Calculated properties

Formula & Space group & Case & Method & Remark & Result \\
\hline
gas-phase dissociative ionization e⁻ + NbF$_{5}$(thf) → NbF$_{5}$⁺ + THF + 2 e⁻ & - & thf: tetrahydrofuran & PBE0-D3(BJ)//ωB97X-D3(BJ) & not checked against measurements & thermochemical threshold energy at 0 K 14.21 eV \\
monoclinic ZrO$_{2}$ & - & complex formed by a chlorine-on-oxygen substitution and a magnesium-on-zirconium substitution, charge -2, spin 1/2, on the O site with 3 Zr at a mean 2.09 Å, about C1 symmetry, nucleus: Zr with 7 O at 2.05 to 2.29 Å, 3.29 Å from the atom with the most spin & DD-PBE0 on HSE06 geometries & hardly checked against measurements for such a metal; much of the isotropic part may be the PAW potential's error; the isotropic part is numerically unsure by about 3 MHz; the orbital term is left out, and may be large; the isotropic part lacks core polarization & isotropic ⁹¹Zr hyperfine coupling a 8.75 MHz \\
CoSi$_{2}$ & Fm$\bar{3}$m & vacancy-assisted iridium migration, starting from an Ir_Si–V_Si pair, whose minimum-energy arrangement puts Ir on the Co sublattice & RPBE on r²SCAN geometries & the same calculation in r2SCAN missed its lab check; an upper bound; a lower path may be missing & activation energy of diffusion at a fixed vacancy concentration 1.58 eV \\
amorphous GaZnO_x (Ga/Zn = 5/1) & - & O atom (bonded to 2 Ga and 1 Zn; 2.22 Å from the defect) at an O vacancy holding two H (charge 0; as two H on metals; the missing O was bonded to 3 Ga; nearest metals Ga at 1.7 Å, Ga at 1.9 Å, Ga at 2.1 Å, Zn at 2.9 Å and Ga at 3.0 Å) & r²SCAN & such values missed their lab check; a learned potential made the glass & quadrupole coupling C_Q of ¹⁷O 4.51 MHz; field-gradient asymmetry η 0.46 \\
surface-fluorinated ($\bar{1}$11)-oriented monoclinic HfO$_{2}$ (fluorine areal density 18.3 nm⁻²) & - & intact adsorbed dicobalt hexacarbonyl tert-butylacetylene, adsorbate coverage of 0.76 per nm² & r²SCAN on r²SCAN+rVV10 geometries & the surface is metastable, as it has a lower form; a bond of the surface opens & shift of the vacuum level by the adsorbate (relative to the adsorbate-free surface) -0.99 eV \\
amorphous In-Ga-Zn oxide (In:Ga:Zn = 3:1:1) & - & In atom (bonded to 5 O and 1 H; to 6 O without the defect; 2.37 Å from the defect) at an O vacancy with one H 2.8 Å away (charge -1; as H on metal; the missing O was bonded to 3 In and 1 Ga; the metals nearest to the vacant site are Ga at 1.4 Å, In at 2.0 Å, In at 2.5 Å, In at 3.6 Å and Ga at 3.9 Å) & r²SCAN & not checked against measurements; a learned potential made the glass; metals trap two of the electrons, and in HSE06 such forms are almost never as stable as charge +1; without the cell's charged background, about 0.2 eV higher per unit of positive charge; with the core hole its sign may differ & initial-state In 1s binding-energy shift (relative to its element's mean in the defect-free film) 0.07 eV; initial-state In 1s binding-energy shift (relative to the same atom without the defect) 0.23 eV \\
bare MgO(100) slab & - & etch step CCl4(g) → CCl3 (on 2 Mg) + Cl (on 2 Mg), where the CCl3 is held only through its Cl, with no bond from its C to the surface (CCl4 breaking its C-Cl bond), cell area 1.41 nm² & r²SCAN+rVV10 & a far lower form of the product probably exists & zero-point correction to the reaction energy (from the separated reactants to the product) -0.04 eV \\
ligand dissociation Al(N(CH$_{3}$)$_{2}$)2F(ad) → Al(N(CH$_{3}$)$_{2}$)F(ad) + N(CH$_{3}$)$_{2}$(ad) on Ni$_{2}$Al$_{3}$(10$\bar{1}$1) (Al-terminated) & - & - & harmonic transition-state theory on rev-vdW-DF2 & this method missed its lab check on barriers & log10 of the forward rate constant in s⁻¹ (200 °C) 4.4; log10 of the forward rate constant in s⁻¹ (300 °C) 6.0; log10 of the forward rate constant in s⁻¹ (400 °C) 7.2; log10 of the backward rate constant in s⁻¹ (300 °C, per site at unit coverages) 7.4; log10 of the reaction probability per collision from the gas (300 °C) 0.0 \\
bare Cu(100) slab & - & Cl atom (bonded to 4 Cu of the surface) of the adsorbed product of the step WCl5 → WCl4* + Cl*, adsorbate coverage of 0.99 per nm² & PBEsol ΔSCF on r²SCAN+rVV10 geometries & its lab check passed, but had no case like this; may be in another magnetic state; the product may have lower forms & core-level Cl 2p3/2 binding energy (from the Fermi level, calibrated to one measured line) 198.63 eV \\
transition state of the gas-phase abstraction Rh(EtCp)(CO)2 + H → Rh(cyclo[C(CH2CH2)CHCHCHCH])(CO)2 + H2 & - & doublet reaction channel & ωB97X-D3(BJ) & - & magnitude of the imaginary frequency 1370 cm-1; total Hirshfeld charge on the first reactant's atoms 0.03 e; net spin population on the first reactant's atoms 0.61 \\
amorphous In-Ga-Zn oxide (In:Ga:Zn = 10:1:1) & - & O atom (bonded to 3 In; 3.70 Å from the defect) at interstitial H (charge -1; as H on metal; nearest metals In at 1.9 Å, In at 2.1 Å, Ga at 2.3 Å, Ga at 2.6 Å and In at 2.8 Å) & r²SCAN & such values missed their lab check; a learned potential made the glass; usually not the lowest form at this charge & quadrupole coupling C_Q of ¹⁷O -3.47 MHz; field-gradient asymmetry η 0.74 \\
the reaction CH3CH2OH* → CH2CH2OH* + H* on Mo(110) precovered with 10.7 O per nm² & - & 1.12 nm² cell & RPBE//rev-vdW-DF2 & not checked against measurements; the layer rearranges into a lower form than its reference; the layer has a lower arrangement that the search missed & reaction energy (each species adsorbed separately) 0.53 eV \\